manganese phosphorus trisulfide (MnPS3), 2D form by GGA-PBEsol (remark: not the ground state) → highest spin moment of any atom 4.280 μB
Na2CoF5 (C2/c) by r²SCAN → highest spin moment of any atom 3.230 μB